DFT results

With DFT (PBEsol), we obtain for Y2CoAl3 (space group Cm) a ρ(300 K) of 78.8 uOhm cm.
Calculations on Mo3IrCuAl3 (space group P3m1) with DFT (r2SCAN) yield a ρ(300 K) of 44.4 uOhm cm.
Calculations on T′-La2CuO4 (space group I4/mmm) ((001) biaxial strain, ε = +1%) with DFT (PBEsol) yield a ρ(300 K) of 35.0 uOhm cm.
Calculations on TiTa2Nb3N6 (space group P3m1) with DFT (PBEsol) yield a ρ(300 K) of 38.0 uOhm cm.
With DFT (PBEsol), we obtain for MgLaPdSi2 (space group I-4m2) a ρ(300 K) of 15.7 uOhm cm.
Calculations on Hf4AlP (space group I422) with DFT (PBEsol) yield a ρ(300 K) of 32.3 uOhm cm.
With DFT (r2SCAN), we obtain for ZnGe (space group C2/m) (remark: doubtful: it relaxed to a cell whose proportions differ from the given one's by over 8%) a ρ(300 K) of 17.1 uOhm cm.
With DFT (PBEsol), we obtain for ScPdGa5 (space group P4/mmm) a ρ(300 K) of 16.3 uOhm cm.
Calculations on NiCu7 (space group Fm-3m) with DFT (r2SCAN) yield a ρ(300 K) of 2.6 uOhm cm.
Calculations on V4AuSiC2 (space group P-6m2) with DFT (r2SCAN) yield a ρ(300 K) of 40.2 uOhm cm.
Calculations on ε-Ti2N (space group P42/mnm) with DFT (PBEsol) yield a ρ(300 K) of 20.5 uOhm cm.
With DFT (PBEsol), we obtain for AgAu (space group P4/nmm) a ρ(300 K) of 2.4 uOhm cm.
Calculations on Ti4AuAsC2 (space group P-6m2) with DFT (PBEsol) yield a ρ(300 K) of 63.0 uOhm cm.
Calculations on RhPdZnAl (space group P4mm) with DFT (r2SCAN) yield a ρ(300 K) of 6.9 uOhm cm.
With DFT (r2SCAN), we obtain for IrCuAl4 (space group R-3m) a ρ(300 K) of 9.2 uOhm cm.
Calculations on BaPtGa (space group P63/mmc) with DFT (r2SCAN) yield a ρ(300 K) of 42.4 uOhm cm.